Task: estimate the HSE12s result for the (100) facet of Co4Rh2Ir (space group C2/m) (film thickness 4.2 Å) (remark: doubtful).
Answer: work function 4.35 eV

Q: What does HSEsol give for AlCo2U2 (space group P4/mbm)?
A: The density of states within about 0.2 eV of the Fermi level is 0.604 states/eV per atom.